compound	symmetry	case	theory	computed smallest direct gap [eV]
monoclinic Sn<sub>2</sub>RbCsF<sub>6</sub>	Pm, #6	same cell size and shape as CsRbGe<sub>2</sub>F<sub>6</sub>	r²SCAN	2.557
rhombohedral Zn<sub>4</sub>Cd<sub>3</sub>Se<sub>7</sub>	R3m, #160	-	GW (G0W0 from r²SCAN)	1.762